Simulation summary

At the r2SCAN+rVV10 with HSE06 band edges level, a cubic IrP3(110)/cubic Li2S(110) junction shows a valence band offset ΔEv (positive if lower in Li2S) of 3.11 eV and a conduction band offset ΔEc (positive if lower in Li2S) of -0.52 eV.

At the r2SCAN+rVV10 with HSE06 band edges level, a cubic Ge(110)/tetragonal ZnSnAs2(110) junction (remark: not checked against measurements) shows a valence band offset ΔEv (positive if lower in ZnSnAs2) of 0.39 eV and a conduction band offset ΔEc (positive if lower in ZnSnAs2) of 0.41 eV.

According to r2SCAN+rVV10, an orthorhombic LaScO3(001)/cubic BaSnO3(110) junction (remark: this method missed its lab check) has a valence band offset ΔEv (positive if lower in BaSnO3) of 0.33 eV.

According to r2SCAN+rVV10 with HSE06 band edges, a cubic SrZrO3(100)/L-Mg2NF(001) junction has a valence band offset ΔEv (positive if lower in Mg2NF) of -0.79 eV and a conduction band offset ΔEc (positive if lower in Mg2NF) of 0.39 eV.

According to r2SCAN+rVV10 with HSE06 band edges, a cubic InAs(110)/B1 MgO(100) junction has a valence band offset ΔEv (positive if lower in MgO) of 1.42 eV and a conduction band offset ΔEc (positive if lower in MgO) of -4.99 eV.

According to r2SCAN+rVV10 with HSE06 band edges, a monoclinic ScAl3N4(010) [wurtzite (11-20)]/rhombohedral MoS2(0001) junction has a valence band offset ΔEv (positive if lower in MoS2) of -0.60 eV and a conduction band offset ΔEc (positive if lower in MoS2) of 3.03 eV.

At the r2SCAN+rVV10 with HSE06 band edges level, a hexagonal WS2(0001)/hexagonal InN(11-20) junction shows a valence band offset ΔEv (positive if lower in InN) of 0.08 eV and a conduction band offset ΔEc (positive if lower in InN) of 0.89 eV.

At the r2SCAN+rVV10 with HSE06 band edges level, a trigonal MgBr2(0001)/benitoite-type BaTiSi3O9(0001) junction shows a valence band offset ΔEv (positive if lower in BaTiSi3O9) of 0.26 eV and a conduction band offset ΔEc (positive if lower in BaTiSi3O9) of 0.65 eV.

According to r2SCAN+rVV10 with HSE06 band edges, a chalcopyrite CaGeN2(001)/cubic BaO(100) junction has a valence band offset ΔEv (positive if lower in BaO) of 0.87 eV and a conduction band offset ΔEc (positive if lower in BaO) of 1.65 eV.

According to HSE06, a tetragonal AlInAs2(112) [zincblende (110)]/cubic InAs(110) junction, lattice match 2 (remark: not checked against measurements) has a valence band offset ΔEv (positive if lower in InAs) of -0.24 eV and a conduction band offset ΔEc (positive if lower in InAs) of 0.89 eV.

In the lab, the interface of SrHfO3 with Ge shows a valence band offset of 3.27 eV (Ge's edge is the higher). At the r2SCAN+rVV10 with dielectric-dependent hybrid r2SCAN band edges level, an orthorhombic SrHfO3(010)/cubic Ge(100) junction (remark: this method missed its lab check) shows a valence band offset ΔEv (positive if lower in Ge) of -4.11 eV and a conduction band offset ΔEc (positive if lower in Ge) of 2.09 eV.

According to r2SCAN+rVV10 with dielectric-dependent hybrid r2SCAN band edges, a cubic CdSe(110)/cubic InAs(110) junction has a valence band offset ΔEv (positive if lower in InAs) of -1.01 eV.

According to r2SCAN+rVV10 with HSE06 band edges, I41/a BaWO4(112) on Pnma SrH2(100) has a valence band offset ΔEv (positive if lower in SrH2) of -2.92 eV and a conduction band offset ΔEc (positive if lower in SrH2) of -0.91 eV.

According to r2SCAN+rVV10 with HSE06 band edges, an orthorhombic Rb2S3(010)/ferroelectric orthorhombic HfO2(110) junction has a valence band offset ΔEv (positive if lower in HfO2) of 1.68 eV and a conduction band offset ΔEc (positive if lower in HfO2) of -1.97 eV.

At the r2SCAN+rVV10 with HSE06 band edges level, a cubic Sc2O3(100)/cubic SrO(100) junction shows a valence band offset ΔEv (positive if lower in SrO) of -0.96 eV and a conduction band offset ΔEc (positive if lower in SrO) of -0.05 eV.

At the r2SCAN+rVV10 with HSE06 band edges level, a cubic PbSe(100)/β-Zr2N2S(0001) junction shows a valence band offset ΔEv (positive if lower in Zr2N2S) of 0.78 eV.

According to r2SCAN+rVV10 with HSE06 band edges, a tetragonal AlInP2(112) [zincblende (110)]/tetragonal AlInAs2(100) [zincblende (110)] junction, lattice match 4 (remark: not checked against measurements) has a valence band offset ΔEv (positive if lower in AlInAs2) of -0.60 eV and a conduction band offset ΔEc (positive if lower in AlInAs2) of 0.19 eV.

At the r2SCAN+rVV10 with HSE06 band edges level, a monoclinic La2SiO5(100)/cubic AlP(111)A junction shows a valence band offset ΔEv (positive if lower in AlP) of -2.81 eV and a conduction band offset ΔEc (positive if lower in AlP) of 1.17 eV.

At the r2SCAN+rVV10 with HSE06 band edges level, a rhombohedral SbI3(0001)/monoclinic LuNbO4(22-1) junction shows a valence band offset ΔEv (positive if lower in LuNbO4) of 2.27 eV and a conduction band offset ΔEc (positive if lower in LuNbO4) of -0.75 eV.

At the r2SCAN+rVV10 with dielectric-dependent hybrid r2SCAN band edges level, a tetragonal AgAlSe2(101)/tetragonal AgInS2(101) junction (remark: not checked against measurements) shows a valence band offset ΔEv (positive if lower in AgInS2) of -0.01 eV and a conduction band offset ΔEc (positive if lower in AgInS2) of 1.01 eV.

At the r2SCAN+rVV10 with dielectric-dependent hybrid r2SCAN band edges level, I-42d CdSnP2(110) on P-4m2 AlGaAs2(112) [zincblende (110)], fit 3 (remark: not checked against measurements) shows a valence band offset ΔEv (positive if lower in AlGaAs2) of -0.02 eV and a conduction band offset ΔEc (positive if lower in AlGaAs2) of -0.59 eV.

At the r2SCAN+rVV10 with HSE06 band edges level, R-3m CaCN2(01-12) on I-42m Zr3GeO8(001) shows a valence band offset ΔEv (positive if lower in Zr3GeO8) of 2.06 eV and a conduction band offset ΔEc (positive if lower in Zr3GeO8) of 1.20 eV.

At the r2SCAN+rVV10 with HSE06 band edges level, a tetragonal CdSnP2(110)/hexagonal MoS2(0001) junction shows a valence band offset ΔEv (positive if lower in MoS2) of 0.07 eV and a conduction band offset ΔEc (positive if lower in MoS2) of -0.17 eV.

According to r2SCAN+rVV10 with HSE06 band edges, a monoclinic LaNbO4(010)/zircon-type HfSiO4(110) junction has a valence band offset ΔEv (positive if lower in HfSiO4) of 0.84 eV and a conduction band offset ΔEc (positive if lower in HfSiO4) of -1.19 eV.

At the r2SCAN+rVV10 with HSE06 band edges level, an orthorhombic Sn2S3(001)/monoclinic As2S3(010) junction shows a valence band offset ΔEv (positive if lower in As2S3) of 0.78 eV and a conduction band offset ΔEc (positive if lower in As2S3) of -0.70 eV.

At the r2SCAN+rVV10 with HSE06 band edges level, 6H SiC(0001)A on F-43m BP(111)B shows a valence band offset ΔEv (positive if lower in BP) of -1.11 eV and a conduction band offset ΔEc (positive if lower in BP) of -0.14 eV.

According to r2SCAN+rVV10 with HSE06 band edges, a cubic InSb(110)/rhombohedral AlF3(01-12) junction has a valence band offset ΔEv (positive if lower in AlF3) of 7.70 eV and a conduction band offset ΔEc (positive if lower in AlF3) of -2.96 eV.

According to r2SCAN+rVV10 with HSE06 band edges, a rhombohedral NaInSe2(11-20)/monoclinic MgV2O6(001) junction has a valence band offset ΔEv (positive if lower in MgV2O6) of 1.98 eV and a conduction band offset ΔEc (positive if lower in MgV2O6) of -0.22 eV.

At the r2SCAN+rVV10 with HSE06 band edges level, an orthorhombic GeS(001)/cubic Gd3Ga5O12(110) junction (remark: 4f levels left out) shows a valence band offset ΔEv (positive if lower in Gd3Ga5O12) of 3.33 eV and a conduction band offset ΔEc (positive if lower in Gd3Ga5O12) of -0.18 eV.

At the r2SCAN+rVV10 with HSE06 band edges level, an orthorhombic GeS(100)/monoclinic Y2Si2O7(010) junction shows a valence band offset ΔEv (positive if lower in Y2Si2O7) of 3.12 eV and a conduction band offset ΔEc (positive if lower in Y2Si2O7) of -1.81 eV.

At the r2SCAN+rVV10 with HSE06 band edges level, F-43m ErAuSn(110) on P-43m Cu3TaTe4(110) (remark: 4f levels left out) shows a valence band offset ΔEv (positive if lower in Cu3TaTe4) of 0.86 eV and a conduction band offset ΔEc (positive if lower in Cu3TaTe4) of -0.75 eV.

At the r2SCAN+rVV10 with HSE06 band edges level, a tetragonal Sr4As2O(001)/orthorhombic Na2PtO2(010) junction shows a valence band offset ΔEv (positive if lower in Na2PtO2) of 1.09 eV and a conduction band offset ΔEc (positive if lower in Na2PtO2) of -0.35 eV.